Crystal & Symmetry & Case & Method & Remark & Result \\
\hline
ordered NbMoS0.5Se3.5 & P3m1, trigonal & neutral point defect V_Se (site 4 of 7), 36-site supercell & optB88-vdW & - & DOS within ~0.4 eV of EF 0.370 states/eV per atom \\
CoNi2Al3 & P-3m1, trigonal & (10-10) surface plane, 10.5 Å thin film & r2SCAN+rVV10 & doubtful: it includes the strain energy of another functional's geometry & γ_surf 2.48 J/m² \\
ordered Mg0.5Zn0.5Sc2S4 & F-43m, cubic & - & MACE-MPA-0 (machine-learned potential) & - & vt (polycrystal) 3.047 km/s; θD from elastic constants 366.1 K \\
FeCoNi & P3m1, trigonal & - & PET-OMat-S (machine-learned potential) & - & wavenumber of the lowest-lying optical phonon at the Brillouin zone centre (negative if imaginary) 100.9 cm⁻¹ \\
TiVGeSi3 & C2, monoclinic & - & PET-OMAD-S (machine-learned potential) & - & wavenumber of the lowest-lying optical phonon at the Brillouin zone centre (negative if imaginary) 160.7 cm⁻¹ \\
TaVP2 & Imm2 & - & PBE & - & formation energy -0.88 eV atom⁻¹ \\
ordered AlTe0.5Se0.25S0.25 & Pm, monoclinic & point defect P_S, 1 out of 4 & PBE & - & lattice parameter a 6.243 angstrom; lattice parameter b 3.986 angstrom; cell length c 9.422 angstrom; average distance from the dopant site to its 3 nearest neighbors 2.345 angstrom; relative change in volume per atom 0.590 % \\
YSi2TaO8 & I-4 & neutral Si vacancy (site 1 of 2), 24-atom cell & r2SCAN+rVV10 & - & net magnetic moment of the simulation cell (spin only) 4 Bohr magnetons; maximum spin magnetic moment on a single atom 0.671 Bohr magnetons \\